Calculated properties

We ran DFT-LDA on ZrHfO4 (Pc, #7) (+2% biaxial strain in the (100) plane, other dimensions held) and found that its m_e* is 1.32 m_e.
When Co2Rh (P-6m2, #187) is calculated with DFT (PBE), the near-Fermi-level density of states (DOS, window half-width ≈ 0.4 eV) is 1.127 states/eV per atom, the spin polarization near the Fermi level is -30.17 % and the maximum spin magnetic moment on a single atom is 1.931 μB.